First-principles data

CuSrTeO₆ (space group P-31c, #163) / SevenNet-l3i5 (machine-learned potential) / ΔHf: -1.28 eV per atom